cleavage of one Cl atom from adsorbed SiClI to form SiI* and Cl* on the Sc/Si termination of ScSi(010) (axes chosen so that c < a < b) by harmonic transition-state theory on r2SCAN+rVV10//rev-vdW-DF2 (remark: the same calculation in rev-vdW-DF2 missed its lab check on barriers; the saddle is mainly another motion than the bond's breaking) → log10 of the forward rate coefficient in s⁻¹ at 200 °C 12.0, log10 of the forward rate coefficient in s⁻¹ at 300 °C 12.0, log10 of the forward rate coefficient in s⁻¹ at 400 °C 12.0, log10 kb (s⁻¹ per site, unit coverages) at 300 °C -3.2
dissociation of adsorbed NH3 into adsorbed NH2 and H on Mo(321) with 1.2 preadsorbed ethylbenzene molecules per nm², 1.67 nm² cell, PhEt: ethylbenzene by harmonic transition-state theory on optB88-vdW//rev-vdW-DF2 (remark: the same calculation in rev-vdW-DF2 missed its lab check on clean surfaces' barriers; any barrier to entering the layer is left out) → log10 of the unblocked reaction probability per gas-surface encounter at 300 °C (no blocking by the layer) 0.0
amorphous Ga-Zn-O with Ga:Zn = 5:1, O atom (bonded to 3 Ga; 3.90 Å from the defect) at an O vacancy (charge 0; the missing O was bonded to 3 Ga; nearest metals Ga at 1.6 Å, Ga at 1.7 Å, Ga at 2.3 Å, Ga at 3.2 Å and Ga at 3.3 Å) by r2SCAN (remark: such values missed their lab check; a learned potential made the glass; includes a lasting rearrangement of the glass) → ¹⁷O quadrupolar coupling constant C_Q 5.87 MHz, EFG asymmetry parameter η 0.02
a single Au adatom on Ir(100) by r2SCAN+rVV10 → minimum adatom–Ir distance in the ground-state adsorption geometry 2.71 angstrom, adatom height at the lowest-energy site, relative to the outermost atom of the clean surface 1.88 angstrom, Bader charge in the ground-state adsorption site -0.11 e, abs(ms) of the adatom from Hirshfeld partitioning, lowest-energy adsorption site 0.00 μ_B
6-atom Zn cluster on TiN(111) capped by 1 ML F occupying the N sites of the following layer, lowest form found, unreacted with the surface by RPBE (remark: the same calculation in r2SCAN+rVV10 missed its lab check; a larger cell may hold a lower, longer shape; an idealized termination) → Eb/n relative to isolated adatoms (positive = attractive) 0.09 eV, detachment energy of one atom to an isolated adatom 0.08 eV, energy per atom relative to the bulk metal 0.63 eV, energy released per atom on forming the adsorbed cluster from free gas-phase atoms (positive if exothermic) 0.12 eV, energy required to break up into separate 4- and 2-atom clusters on the surface 0.18 eV, energy required to break up into separate 3- and 3-atom clusters on the surface 0.47 eV
diamond cubic Si in Fd-3m, Bi on Si's site next to C on Si's site, net spin 1 μB at charge 0 and 0 μB at charge -1 by HISS (remark: such values missed their lab check) → reorganisation energy λ for q = 0, starting at the q = -1 equilibrium geometry 0.17 eV, Huang–Rhys factor S for relaxation in charge state 0 from the geometry of charge state -1 5.4, effective phonon energy at charge 0, 0/-1 configuration coordinate 31 meV, reorganisation energy λ for q = -1, starting at the q = 0 equilibrium geometry 0.14 eV, Huang–Rhys factor S for relaxation in charge state -1 from the geometry of charge state 0 4.7, effective phonon energy at charge -1, 0/-1 configuration coordinate 31 meV
rearranged OH-bearing amorphous InGaZnO4 surface at an adsorbed HCl coverage of 6.9 nm⁻², removal of one surface atom as ZnCl2(g), 1.16 nm² cell by HSE06//r2SCAN+rVV10 (remark: not checked against measurements; a rebuilt layer, which a real surface needn't reach; an upper bound; one patch of a glass that a learned potential made) → E_removal (easiest site found, any ligands from the surface) 1.76 eV
θ-Al2O3 in C2/m, Mg on Al's site next to Mg on Al's site, charge +1, spin 3/2, on the Al site with 4 O at a mean 1.77 Å and the Al site with 6 O at a mean 1.93 Å, about C1 symmetry, nucleus: Mg with 4 O at 1.85 to 1.93 Å, part of the defect, 1.91 Å from the atom with the most spin by r2SCAN on HSE06 geometries → CQ(²⁵Mg) -10.8 MHz, atomic spin population (Voronoi partitioning) -0.009 electrons
gaseous dichlorodioxotungsten (WO2Cl2), W atom (bonded to 2 O and 2 Cl), isolated molecule by all-electron r2SCAN ΔSCF on r2SCAN+rVV10 geometries (remark: its lab check passed, but lacked some of these elements; less sure for a transition metal in a compound) → W 4f7/2 CLS relative to W coordinated to 6 F in an isolated WF6 molecule -3.40 eV
amorphous In-Zn oxide (In:Zn = 1:5), In atom (neighbours O at 2.14, 2.17, 2.23, 2.31 and 2.34 Å; H at 1.81 Å; nearest metal Zn at 2.75 Å; 1.81 Å from the defect) at interstitial H (charge -1; as H on metal; nearest metals In at 1.8 Å, Zn at 1.8 Å, Zn at 2.8 Å, Zn at 2.9 Å and Zn at 3.0 Å) by r2SCAN (remark: not checked against measurements; a learned potential made the glass; usually not the lowest form at this charge; without the cell's charged background, about 0.2 eV higher per unit of positive charge; with the core hole its sign may differ) → ΔEB(In 1s, initial state) with respect to the pristine-film In average -0.23 eV, initial-state ΔBE(In 1s) vs. the same atom without the defect -0.62 eV
gas-phase protolytic ligand exchange between RhCl3 and (CH3)3CNH2 forming Rh((CH3)3CNH)Cl2 and HCl by r2SCAN-D4//ωB97X-D3(BJ) (remark: the same calculation in ωB97M-V missed its lab check on activation energies; a ground state's spin is unsure) → enthalpic barrier at 298 K from infinitely separated reactants along the singlet reaction path -37.9 kJ/mol
HfZrO4 in Pc, Ga on Hf's site next to Si on Hf's site, polar orthorhombic phase, Hf and Zr in alternate (001) planes, charge 0, spin 1/2, about C1 symmetry, nucleus: O with 1 Si at 1.91 Å, 1 Hf at 2.10 Å, 1 O at 2.17 Å and 1 Zr at 2.23 Å, 2.17 Å from the atom with the most spin by r2SCAN on HSE06 geometries (remark: a lower, rearranged state exists) → ¹⁷O NQCC -3.36 MHz, atomic spin population (Voronoi partitioning) 0.285 electrons